DFT results

When the decomposition of adsorbed PF3 to adsorbed PF2 and adsorbed F on the silicon-terminated (10-11) face of hexagonal MoSi2 is calculated with optB88-vdW//rev-vdW-DF2 (remark: the same calculation in rev-vdW-DF2 missed its lab check), the activation energy (Ea) relative to the adsorbed reactant state is 0.42 eV and the ETS − E(gas-phase reactant) is -0.62 eV.
We ran rev-vdW-DF2 on *SiH2Cl → *SiHCl + *H over Mo(321) (remark: this method missed its lab check) and found that its activation energy (Ea) relative to the adsorbed reactant state is 0.11 eV.
When O loss from adsorbed MoO2Cl2 to give MoOCl2* and O* on β-Mo2N(001) with Mo/N termination is calculated with optB88-vdW//rev-vdW-DF2 (remark: the same calculation in rev-vdW-DF2 missed its lab check; it probably has a faster way to split), the activation energy (Ea) relative to the adsorbed reactant state is 1.66 eV and the ETS − E(gas-phase reactant) is -3.80 eV.
When the reaction Al(N(CH3)2)3I* → Al(N(CH3)2)2I* + N(CH3)2* on Al-terminated θ-CuAl2(001) is calculated with rev-vdW-DF2 (remark: this method missed its lab check; DFT didn't follow the whole path), the activation energy (Ea) relative to the adsorbed reactant state is 0.65 eV.
We ran rev-vdW-DF2 on the reaction SiCl4* → SiCl3* + Cl* on Ru/Si-terminated CsCl-type RuSi(110) (remark: this method missed its lab check; DFT didn't follow the whole path) and found that its activation energy (Ea) relative to the adsorbed reactant state is 0.64 eV and its ETS − E(gas-phase reactant) is 0.22 eV.
When the reaction Rh(acac)(cod)* → Rh(cod)* + acac* on Rh(111) precovered with 5.1 H per nm² (1.57 nm² cell, acac: acetylacetonate, cod: 1,5-cyclooctadiene) is calculated with optB88-vdW//rev-vdW-DF2 (remark: the same calculation in rev-vdW-DF2 missed its lab check on clean surfaces' barriers; DFT didn't follow the whole path; an earlier saddle may be higher), the activation energy (Ea) relative to the adsorbed reactant state is 0.35 eV and the ETS − E(gas-phase reactant) is -2.31 eV.
When the reaction Rh(C2H4)2(Cp)* → Rh(cyclo[CCHCHCHCH])(C2H4)2* + H* on Si-terminated MnP-type RhSi(011) (axes b < a < c) is calculated with optB88-vdW//rev-vdW-DF2 (remark: the same calculation in rev-vdW-DF2 missed its lab check), the activation energy (Ea) relative to the adsorbed reactant state is 0.71 eV and the ETS − E(gas-phase reactant) is -0.36 eV.
We ran optB88-vdW//rev-vdW-DF2 on CHCHCCHCHC* dissociation into CCHCHCCHC* and H* on the Si-terminated C49-TiSi2(021) surface (a < c < b) (remark: the same calculation in rev-vdW-DF2 missed its lab check; the surface itself rearranges) and found that its activation energy (Ea) relative to the adsorbed reactant state is 0.90 eV.
We ran optB88-vdW//rev-vdW-DF2 on the surface reaction CH2CH_ads → CH2C_ads + H_ads on Al3Sc(111), Al/Sc termination (remark: the same calculation in rev-vdW-DF2 missed its lab check) and found that its activation energy (Ea) relative to the adsorbed reactant state is 1.03 eV.
When the reaction AlH(CH3)2Cl* → Al(CH3)2Cl* + H* on Al/Ir-terminated IrAl(110) is calculated with RPBE//rev-vdW-DF2 (remark: a bond is so stretched that an adsorbate may be little more than its pieces), the activation energy (Ea) relative to the adsorbed reactant state is 0.13 eV.
We ran optB88-vdW//rev-vdW-DF2 on the reaction Ni(iPr-amd)* → Ni(CH3CH(CH3)NC(CH3)NC(CH3)CH3)* + H* on Ni-terminated δ-Ni2Si(100) (axes b < a < c) (iPr-amd: N,N'-diisopropylacetamidinate) (remark: the same calculation in rev-vdW-DF2 missed its lab check) and found that its activation energy (Ea) relative to the adsorbed reactant state is 0.74 eV.
We ran RPBE//rev-vdW-DF2 on the reaction cyclo[C(CH2CH3)(Si)CHCHCHCH]* → (EtCp)* + Si* on Si-terminated CoSi2(111) and found that its activation energy (Ea) relative to the adsorbed reactant state is 0.97 eV.
When *CH3C(C)C(CH3)O → *CH3C(C)C(CH2)O + *H over Ru(0001) is calculated with r²SCAN+rVV10//rev-vdW-DF2 (remark: the same calculation in rev-vdW-DF2 missed its lab check), the activation energy (Ea) relative to the adsorbed reactant state is 0.52 eV.
We ran RPBE//rev-vdW-DF2 on the reaction Hdmap* → dmap* + H* on Ni/Si-terminated NiSi(111) (Hdmap: 1-dimethylamino-2-propanol, dmap: 1-dimethylamino-2-propoxide) and found that its activation energy (Ea) relative to the adsorbed reactant state is 0.65 eV and its ETS − E(gas-phase reactant) is 0.63 eV.
When the elementary step TaBr5* + * → TaBr4* + Br* on Al3Ta(110) with Al termination is calculated with r²SCAN+rVV10//rev-vdW-DF2 (remark: the same calculation in rev-vdW-DF2 missed its lab check; the program warned about an electronic state), the activation energy (Ea) relative to the adsorbed reactant state is 0.24 eV and the ETS − E(gas-phase reactant) is -2.40 eV.
When the reaction Pt(CH3)2(cod)* → Pt(cyclo[CH2CH2CHCHCH2CHCHCH])(CH3)2* + H* on Si-terminated PtSi(011) (axes b < a < c) (cod: 1,5-cyclooctadiene) is calculated with RPBE//rev-vdW-DF2 (remark: it probably has a faster way to split), the activation energy (Ea) relative to the adsorbed reactant state is 1.32 eV and the ETS − E(gas-phase reactant) is 1.10 eV.
We ran RPBE//rev-vdW-DF2 on the reaction SiFCH3* → SiCH3* + F* on Si-terminated IrSi(011) (axes b < a < c) and found that its activation energy (Ea) relative to the adsorbed reactant state is 0.48 eV.
When the reaction Ir(acac)(CO)* → Ir(CO)* + acac* on Ir(111) (acac: acetylacetonate) is calculated with optB88-vdW//rev-vdW-DF2 (remark: the same calculation in rev-vdW-DF2 missed its lab check; the saddle has no imaginary mode on a rigid slab), the activation energy (Ea) relative to the adsorbed reactant state is 0.78 eV.
When the reaction CH3Cl* → CH3* + Cl* on Al/Rh-terminated RhAl(110) is calculated with rev-vdW-DF2 (remark: this method missed its lab check), the activation energy (Ea) relative to the adsorbed reactant state is 0.78 eV and the ETS − E(gas-phase reactant) is 0.30 eV.
We ran RPBE//rev-vdW-DF2 on the reaction Si2H6* → SiH3SiH2* + H* on Si-terminated HfSi(210) (axes b < c < a) and found that its activation energy (Ea) relative to the adsorbed reactant state is 0.23 eV and its ETS − E(gas-phase reactant) is -0.44 eV.
We ran r²SCAN+rVV10//rev-vdW-DF2 on W(C2H5)F2(a) → WF2(a) + C2H5(a) on the tungsten (110) surface (remark: the same calculation in rev-vdW-DF2 missed its lab check) and found that its activation energy (Ea) relative to the adsorbed reactant state is 0.57 eV.
We ran r²SCAN+rVV10//rev-vdW-DF2 on CHCHCHCCH(a) → CHCHCH(a) + CHC(a) at the Si-terminated TaSi2(10-12) surface (remark: the same calculation in rev-vdW-DF2 missed its lab check) and found that its activation energy (Ea) relative to the adsorbed reactant state is 1.35 eV.
We ran optB88-vdW//rev-vdW-DF2 on the reaction CH3NH* → CH2NH* + H* on Si-terminated tetragonal WSi2(112) (remark: the same calculation in rev-vdW-DF2 missed its lab check) and found that its activation energy (Ea) relative to the adsorbed reactant state is 1.25 eV.
When the reaction CH3C(N)(O)N* → CH3C(N)N* + O* on Cu(111) is calculated with optB88-vdW//rev-vdW-DF2 (remark: the same calculation in rev-vdW-DF2 missed its lab check), the activation energy (Ea) relative to the adsorbed reactant state is 0.15 eV.
When the elementary step CH3NCH2* + * → CH2NCH2* + H* on NiSi2(111) with Si termination is calculated with optB88-vdW//rev-vdW-DF2 (remark: the same calculation in rev-vdW-DF2 missed its lab check), the activation energy (Ea) relative to the adsorbed reactant state is 0.81 eV and the ETS − E(gas-phase reactant) is -0.60 eV.
When the reaction Al(CH3CH(CH2)CH3)(acac)* → Al(acac)* + CH3CH(CH2)CH3* on Al-terminated RuAl(100) (acac: acetylacetonate) is calculated with r²SCAN+rVV10//rev-vdW-DF2 (remark: the same calculation in rev-vdW-DF2 missed its lab check; the top lies below the separated reactants or products), the activation energy (Ea) relative to the adsorbed reactant state is 1.14 eV.
We ran r²SCAN+rVV10//rev-vdW-DF2 on the reaction NO* → N* + O* on N/Ti-terminated TiN(100) (remark: the same calculation in rev-vdW-DF2 missed its lab check) and found that its activation energy (Ea) relative to the adsorbed reactant state is 0.98 eV.
We ran optB88-vdW//rev-vdW-DF2 on the reaction Al(iPr-amd)(CH3)* → Al(CH3)* + iPr-amd* on Al/Ni-terminated NiAl(110) (iPr-amd: N,N'-diisopropylacetamidinate) (remark: the same calculation in rev-vdW-DF2 missed its lab check; DFT didn't follow the whole path) and found that its activation energy (Ea) relative to the adsorbed reactant state is 0.85 eV.
When CH3N(C)CH2CHNC* dissociation into CH3N(C)CH2CH* and CN* on the Al/Co-terminated CoAl(110) surface is calculated with rev-vdW-DF2 (remark: this method missed its lab check), the activation energy (Ea) relative to the adsorbed reactant state is 0.88 eV.
When the reaction HCO* → CH* + O* on Co/Si-terminated CoSi(100) is calculated with rev-vdW-DF2 (remark: this method missed its lab check), the activation energy (Ea) relative to the adsorbed reactant state is 0.81 eV.
We ran rev-vdW-DF2 on the surface reaction Al(CH3)BrCl* → Al(CH3)Br* + Cl* on the Al-terminated γ-TiAl(110) surface (remark: this method missed its lab check) and found that its activation energy (Ea) relative to the adsorbed reactant state is 0.21 eV and its ETS − E(gas-phase reactant) is -1.56 eV.